Relaxed structures from a DFT study of Au on Si's site next to N on Si's site in Si (Fd-3m)

They can include metastable forms and reference structures, such as a clean host or a free molecule. Learned potentials proposed many of the starting structures, and made any amorphous part.

A periodic cell (AuNSi254, charge +1, net moment 1 μB), relaxed in r2SCAN:
256
Lattice="-10.8885 10.8885 10.8885 10.8885 -10.8885 10.8885 10.8885 10.8885 -10.8885" pbc="T T T"
Si 9.53 6.802 -6.794
Si 6.817 9.523 -6.791
Si 12.243 9.529 -6.807
Si 9.511 12.257 -6.812
Si 10.871 10.885 -5.455
Si 10.895 5.451 -5.427
Si 8.188 8.165 -5.418
Si 13.606 8.166 -5.446
Si 5.446 10.886 -5.445
Si 9.531 4.087 -4.076
Si 6.81 6.793 -4.087
Si 12.258 6.819 -4.058
Si 4.086 9.521 -4.087
Si 6.804 12.253 -4.088
Si 14.97 4.131 -4.031
Si 9.564 9.525 -4.04
Si 10.896 2.733 -2.713
Si 16.333 2.728 -2.719
Si 8.174 5.449 -2.716
Si 5.444 8.157 -2.727
Si 2.727 10.883 -2.723
Si 8.165 10.889 -2.723
Si 5.445 13.618 -2.73
Si 2.726 16.331 -2.715
Si 13.621 5.523 -2.643
Si 10.954 8.178 -2.647
Si 4.078 1.363 -1.362
Si 9.532 1.365 -1.361
Si 14.973 1.364 -1.357
Si 6.807 4.085 -1.362
Si 4.081 6.787 -1.377
Si 9.537 6.813 -1.351
Si 1.367 9.524 -1.36
Si 6.805 9.525 -1.364
Si 9.522 12.247 -1.36
Si 4.085 12.253 -1.366
Si 1.371 14.973 -1.356
Si 12.257 4.101 -1.348
Si 5.446 0.003 0
Si 21.771 0.002 0.001
Si 2.711 2.727 0
Si 8.174 2.73 -0.001
Si 13.613 2.726 0.003
Si 5.442 5.442 -0.003
Si 10.906 5.467 0.009
Si 2.725 8.157 -0.006
Si 8.165 8.169 0.002
Si 0.01 10.89 0.003
Si 5.443 10.892 -0.003
Si 10.88 10.885 0.001
Si 2.726 13.608 0.004
Si 0.011 16.34 -0.002
Si 4.084 -1.357 1.362
Si 20.412 -1.361 1.362
Si 1.339 1.378 1.362
Si 6.81 1.365 1.359
Si 12.252 1.359 1.357
Si 17.689 1.364 1.359
Si 4.079 4.083 1.358
Si 9.538 4.095 1.363
Si 14.962 4.091 1.369
Si 1.36 6.806 1.36
Si 6.801 6.807 1.357
Si 12.259 6.824 1.397
Si -1.351 9.535 1.369
Si 4.081 9.531 1.359
Si 9.526 9.521 1.37
Si 1.368 12.25 1.37
Si 6.805 12.251 1.366
Si -1.34 14.985 1.37
Si 4.086 14.972 1.365
Si 1.367 17.699 1.365
Si 16.336 -2.726 2.73
Si 2.709 0.006 2.718
Si 8.167 -0.005 2.717
Si 13.612 -0.001 2.72
Si 19.047 -0.001 2.72
Si 5.439 2.72 2.718
Si 10.888 2.718 2.717
Si 16.329 2.726 2.719
Si -0.034 2.75 2.717
Si 2.719 5.442 2.722
Si 8.158 5.443 2.717
Si 13.588 5.429 2.744
Si 10.862 8.146 2.746
Si 0.002 8.165 2.726
Si 5.443 8.171 2.719
Si 2.726 10.894 2.735
Si 8.165 10.887 2.724
Si 0.004 13.609 2.731
Si 5.444 13.616 2.733
Si -2.724 16.326 2.725
Si 2.722 16.331 2.725
Si -0.005 19.052 2.722
Si -2.703 10.873 2.758
Si 4.084 -4.082 4.085
Si 6.804 -1.364 4.077
Si 12.253 -1.369 4.079
Si 4.074 1.362 4.076
Si 9.529 1.357 4.073
Si 14.975 1.359 4.08
Si 1.346 4.089 4.079
Si 6.799 4.084 4.073
Si 12.237 4.066 4.095
Si -1.387 6.819 4.074
Si 4.079 6.811 4.077
Si 9.504 6.792 4.098
Si 14.935 6.824 4.072
Si 1.363 9.529 4.089
Si 6.801 9.529 4.085
Si 12.255 9.49 4.076
Si -1.343 12.251 4.11
Si 4.082 12.266 4.105
Si 1.364 14.978 4.098
Si 8.162 -2.719 5.447
Si 13.61 -2.731 5.442
Si 5.441 0.001 5.434
Si 10.895 0.005 5.437
Si -2.732 2.733 5.436
Si 2.712 2.72 5.44
Si 8.175 2.73 5.425
Si 13.615 2.718 5.444
Si -0.018 5.451 5.437
Si 5.445 5.452 5.433
Si -2.798 8.178 5.377
Si 2.721 8.163 5.449
Si 5.443 10.891 5.449
Si 5.44 -5.43 5.461
Si 10.881 5.439 5.451
Si 13.586 8.146 5.47
Si 8.157 8.167 5.451
Si -5.446 10.885 5.452
Si 0.01 10.885 5.461
Si -2.72 13.607 5.454
Si 2.726 13.639 5.478
Si 9.527 -6.803 6.806
Si 6.803 -4.063 6.826
Si 12.247 -4.094 6.801
Si 4.075 -1.352 6.796
Si 9.538 -1.364 6.795
Si 1.333 1.362 6.787
Si 6.809 1.375 6.771
Si 12.26 1.357 6.803
Si -1.37 4.087 6.801
Si 4.074 4.097 6.784
Si 9.525 4.08 6.807
Si 14.969 4.095 6.794
Si -4.094 6.813 6.794
Si 1.349 6.803 6.802
Si 6.799 6.806 6.809
Si 12.234 6.792 6.828
Si -1.405 9.525 6.768
Si 4.081 9.528 6.809
Si 9.534 9.524 6.798
Si -4.085 12.247 6.81
Si 1.367 12.257 6.821
Si 6.807 12.252 6.805
Si 13.61 -5.472 8.141
Si 2.685 -0.014 8.147
Si 8.188 0.05 8.145
Si 5.461 2.741 8.133
Si -0.027 8.165 8.144
Si 8.159 -5.437 8.173
Si 5.417 -2.682 8.203
Si 10.885 -2.72 8.17
Si -0.011 2.719 8.163
Si 10.908 2.731 8.157
Si -2.729 5.449 8.158
Si 2.718 5.438 8.167
Si 8.167 5.446 8.165
Si -5.447 8.169 8.167
Si 5.44 8.164 8.17
Si 10.882 8.167 8.175
Si -8.169 10.887 8.167
Si -2.722 10.889 8.167
Si 2.723 10.887 8.173
Si 8.17 10.889 8.162
Si -5.446 13.609 8.165
Si 4.057 1.379 9.405
Si 9.527 -9.525 9.525
Si 6.801 -6.802 9.531
Si 12.237 -6.801 9.521
Si 9.507 -4.064 9.529
Si 6.858 -1.326 9.478
Si 9.562 1.375 9.522
Si -4.083 4.085 9.525
Si 1.369 4.057 9.522
Si 6.808 4.088 9.524
Si -6.802 6.807 9.531
Si -1.359 6.794 9.522
Si 4.078 6.802 9.529
Si 9.524 6.806 9.533
Si -9.53 9.529 9.531
Si -4.081 9.525 9.527
Si 1.346 9.523 9.515
Si 6.807 9.526 9.525
Si 4.085 -3.972 9.665
Si 1.456 -1.353 9.654
Si 8.162 -8.161 10.887
Si 5.44 -5.441 10.892
Si 10.872 -5.431 10.892
Si 8.132 -2.685 10.916
Au 5.453 0.076 10.877
Si -2.722 2.72 10.889
Si 2.745 2.672 10.89
Si 8.2 2.741 10.87
Si -5.442 5.442 10.89
Si 0.008 5.425 10.889
Si 5.445 5.44 10.887
Si -8.163 8.171 10.889
Si -2.718 8.158 10.888
Si 2.713 8.163 10.884
Si 8.162 8.164 10.892
Si 0 10.886 10.887
Si 5.445 10.887 10.888
Si 2.866 -2.565 11.218
Si 6.667 -3.972 12.247
Si 1.463 1.223 12.242
Si 4.096 4.057 12.235
Si 1.365 6.791 12.248
Si -1.358 9.521 12.247
Si 4.084 9.522 12.248
Si 9.475 -6.758 12.251
Si 6.929 1.376 12.272
Si -1.319 4.033 12.253
Si -4.068 6.788 12.251
Si 6.803 6.802 12.254
N 3.787 -1.648 12.545
Si 5.114 -2.564 13.465
Si 2.862 -0.332 13.469
Si 8.086 -5.365 13.6
Si 0.072 2.642 13.599
Si 5.442 2.669 13.584
Si -2.697 5.417 13.611
Si 2.729 5.422 13.603
Si -5.439 8.157 13.607
Si 0.001 8.158 13.61
Si 6.678 -1.353 14.875
Si 4.089 1.222 14.869
Si 6.791 -6.787 14.964
Si -1.35 1.352 14.967
Si -4.078 4.088 14.984
Si 1.372 4.054 14.96
Si 6.81 4.056 14.961
Si -1.357 6.795 14.974
Si 4.084 6.791 14.967
Si 5.435 -5.422 16.314
Si 0.013 -0.008 16.318
Si 2.733 2.642 16.26
Si -2.715 2.72 16.331
Si 0.006 5.428 16.326
Si 5.443 5.424 16.323
Si 4.073 -1.368 17.694
Si 1.365 1.352 17.681
Si 4.079 4.033 17.65
Si 0.001 2.72 19.047

A periodic cell (AuNSi254, charge -1, net moment 1 μB), relaxed in r2SCAN:
256
Lattice="-10.8885 10.8885 10.8885 10.8885 -10.8885 10.8885 10.8885 10.8885 -10.8885" pbc="T T T"
Si 9.533 6.806 -6.801
Si 6.812 9.528 -6.8
Si 9.526 12.248 -6.807
Si 6.8 14.97 -6.798
Si 10.9 5.456 -5.43
Si 8.175 8.167 -5.435
Si 10.886 10.888 -5.448
Si 8.162 13.608 -5.447
Si 9.532 4.093 -4.078
Si 6.807 6.804 -4.08
Si 12.26 6.817 -4.061
Si 9.54 9.529 -4.068
Si 6.801 12.248 -4.084
Si 4.08 14.957 -4.075
Si 14.973 4.132 -4.033
Si 5.45 2.727 -2.725
Si 10.898 2.741 -2.712
Si 16.337 2.726 -2.719
Si 8.175 5.453 -2.713
Si 5.442 8.164 -2.723
Si 10.909 8.176 -2.695
Si 8.159 10.888 -2.724
Si 5.437 13.6 -2.715
Si 13.627 5.525 -2.636
Si 9.53 1.371 -1.363
Si 14.972 1.364 -1.36
Si 6.807 4.091 -1.36
Si 17.681 4.092 -1.353
Si 4.079 6.79 -1.376
Si 9.539 6.814 -1.35
Si 6.802 9.525 -1.358
Si 4.081 12.242 -1.354
Si 9.512 12.26 -1.37
Si 4.079 17.695 -1.375
Si 12.261 4.107 -1.344
Si 10.886 0.002 -0.001
Si 2.723 2.716 -0.011
Si 8.188 2.749 0.001
Si 13.615 2.726 0.007
Si 5.444 5.447 0
Si 10.957 5.52 0.017
Si 2.72 8.159 -0.006
Si 8.168 8.169 0.005
Si -0.005 10.883 0.007
Si 5.441 10.883 0.007
Si 2.719 13.612 -0.001
Si 2.716 19.05 -0.009
Si 14.975 -1.358 1.367
Si 1.364 1.357 1.357
Si 6.815 1.372 1.355
Si 12.243 1.362 1.363
Si 17.692 1.365 1.36
Si -1.361 4.082 1.367
Si 4.082 4.079 1.355
Si 9.564 4.122 1.362
Si 14.962 4.092 1.369
Si 1.357 6.806 1.36
Si 6.805 6.806 1.365
Si 12.352 6.913 1.383
Si -1.371 9.536 1.369
Si 4.079 9.523 1.367
Si 9.533 9.532 1.358
Si 1.36 12.255 1.363
Si 6.803 12.252 1.362
Si 4.083 14.976 1.359
Si 1.349 17.683 1.355
Si 10.883 -2.722 2.724
Si 16.335 -2.721 2.728
Si 2.726 -0.004 2.719
Si 8.15 -0.012 2.721
Si 13.599 0 2.73
Si 19.055 0.001 2.717
Si 0.004 2.717 2.72
Si 5.444 2.72 2.72
Si 10.853 2.693 2.726
Si 16.328 2.725 2.722
Si -2.722 5.443 2.734
Si 2.721 5.443 2.717
Si 8.167 5.443 2.726
Si 13.55 5.395 2.735
Si -0.004 8.17 2.722
Si 5.442 8.163 2.728
Si 10.888 8.163 2.723
Si -2.674 10.948 2.735
Si 2.722 10.899 2.73
Si 8.168 10.889 2.719
Si 0.028 13.645 2.726
Si 5.443 13.615 2.724
Si -2.722 16.331 2.726
Si 2.733 16.348 2.721
Si 0.001 19.054 2.72
Si 4.09 -4.076 4.087
Si 9.528 -4.087 4.087
Si 14.969 -4.084 4.083
Si 1.363 -1.363 4.083
Si 6.797 -1.369 4.087
Si 12.229 -1.36 4.099
Si 9.498 1.34 4.089
Si 4.084 1.358 4.083
Si 14.964 1.363 4.084
Si 12.198 4.044 4.079
Si 1.362 4.083 4.081
Si 6.804 4.077 4.088
Si 14.906 6.703 4.054
Si -1.36 6.81 4.091
Si 4.081 6.798 4.088
Si 9.526 6.803 4.085
Si 1.358 9.534 4.084
Si 6.805 9.529 4.083
Si -3.982 9.592 4.054
Si -1.323 12.3 4.079
Si 4.081 12.269 4.099
Si -4.082 14.972 4.085
Si 1.381 15 4.089
Si 13.606 -2.724 5.444
Si 16.328 0.001 5.442
Si 2.722 2.724 5.441
Si 13.595 2.719 5.446
Si 0.002 5.447 5.441
Si 10.878 5.435 5.448
Si 16.304 5.43 5.438
Si 13.622 8.123 5.405
Si -2.709 8.194 5.438
Si 2.721 8.17 5.442
Si 8.169 8.166 5.443
Si -5.402 10.876 5.405
Si 0.002 10.903 5.446
Si 5.445 10.892 5.443
Si -2.714 13.62 5.448
Si -5.445 16.329 5.443
Si 5.447 -5.441 5.453
Si 2.726 -2.718 5.452
Si 8.162 -2.726 5.453
Si 5.439 -0.005 5.452
Si 10.852 -0.007 5.474
Si 8.154 2.709 5.458
Si 5.443 5.435 5.453
Si 2.729 13.646 5.474
Si 9.528 -6.807 6.808
Si 6.804 -4.083 6.815
Si 12.246 -4.087 6.802
Si 4.078 -1.356 6.821
Si 14.968 -1.362 6.804
Si 6.792 1.349 6.828
Si 1.351 1.37 6.796
Si 12.235 1.356 6.811
Si -1.368 4.089 6.798
Si 4.081 4.07 6.82
Si 9.517 4.078 6.811
Si -4.091 6.812 6.771
Si 1.362 6.809 6.804
Si 6.806 6.803 6.808
Si 12.24 6.811 6.797
Si -1.348 9.53 6.813
Si 4.083 9.53 6.804
Si 9.571 9.529 6.76
Si -4.09 12.258 6.797
Si 1.365 12.263 6.811
Si 6.808 12.252 6.802
Si 9.478 -1.363 6.856
Si 13.611 -5.472 8.138
Si -2.735 5.456 8.147
Si -5.445 8.166 8.146
Si 8.193 10.887 8.138
Si 8.166 -5.445 8.176
Si 5.444 -2.723 8.179
Si 10.884 -2.727 8.17
Si 2.704 0.017 8.163
Si 13.605 -0.003 8.168
Si -0.01 2.731 8.159
Si 5.434 2.7 8.193
Si 10.868 2.712 8.177
Si 8.157 5.434 8.175
Si 13.6 5.442 8.158
Si 2.722 5.451 8.164
Si 0.01 8.172 8.173
Si 5.445 8.168 8.165
Si 10.882 8.16 8.163
Si -2.721 10.898 8.158
Si 2.724 10.893 8.168
Si 8.084 -0.017 8.252
Si 12.246 -6.809 9.519
Si 9.517 -4.071 9.535
Si 12.246 -1.362 9.528
Si 9.502 1.349 9.544
Si -4.088 4.09 9.518
Si 1.349 4.098 9.518
Si 6.796 4.07 9.538
Si 12.239 4.08 9.526
Si -1.369 6.809 9.518
Si 4.085 6.807 9.53
Si 9.518 6.803 9.528
Si -4.086 9.53 9.514
Si 1.368 9.529 9.534
Si 6.82 9.531 9.512
Si -6.806 12.243 9.509
Si 1.382 -1.341 9.559
Si 4.062 1.339 9.559
Si 4.101 -3.962 9.651
Si 6.684 -1.38 9.651
Si 8.165 -8.16 10.886
Si 5.454 -5.422 10.92
Si 10.881 -5.444 10.886
Si 8.143 -2.733 10.92
Si -0.015 0.019 10.874
Si -2.731 2.73 10.884
Si 2.702 2.736 10.874
Si 8.09 2.652 10.905
Si -5.448 5.448 10.88
Si 5.44 5.442 10.893
Si 10.86 5.421 10.89
Si -0.009 5.452 10.884
Si -2.727 8.17 10.88
Si 2.727 8.168 10.896
Si 8.163 8.165 10.889
Si -5.44 10.894 10.879
Si 5.451 10.889 10.882
Si 2.884 -2.406 11.064
Si 5.127 -0.163 11.064
N 3.764 -1.043 11.936
Si 1.381 1.34 12.23
Si -1.352 4.073 12.247
Si 4.077 4.077 12.247
Si -4.08 6.801 12.245
Si -6.803 9.524 12.242
Si -1.367 9.527 12.247
Si 9.53 9.528 12.244
Si 6.81 -4.089 12.279
Si 6.696 1.257 12.271
Si 9.488 4.046 12.25
Si 1.358 6.807 12.25
Si 6.804 6.805 12.253
Si 2.883 -0.162 13.293
Si 0.018 2.703 13.603
Si 5.446 2.722 13.611
Si -2.717 5.438 13.61
Si 2.721 5.442 13.608
Si -5.442 8.164 13.608
Au 5.495 -2.774 13.774
Si 1.475 -1.387 14.85
Si 4.108 1.246 14.85
Si -1.346 1.352 14.964
Si -4.08 4.081 14.976
Si 1.369 4.067 14.964
Si 0.079 -0.02 16.25
Si 2.741 2.642 16.25
Si -2.712 2.716 16.329
Si 0.005 5.433 16.329
Si 4.1 -1.379 17.638
Si 4.081 4.038 17.648
Si 1.376 1.345 17.664
Si 2.741 -0.02 19.019
Si 0.011 2.71 19.036
Si 1.367 -1.362 20.397
Si -1.358 1.364 20.407
Si 0.005 -0.001 21.765
